Computed values

Hf3Zr3N4O6 (Cm); PBE; me*: 1.05 m_0
CaRuO2Se (#123), under 5 GPa pressure; LDA (remark: doubtful); total magnetic moment per atom: 0.00 μ_B/atom
Cs2BaPbCl6 (#123); HSE06@PBE; calculated direct band gap: 3.577 eV
YPSe2Te2 (#187); vdW-DF; average DOS within approximately ±0.2 eV of the Fermi level: 0.430 states/eV per atom